First-principles data

Compound, Space group, System, Functional, Remark, E_surf [J m-2]
MgPd2Ag6, "C2/m, monoclinic", "(100) face, 11.5 Å thick layer", SOGGA, doubtful: it includes the strain energy of another functional's geometry, 1.3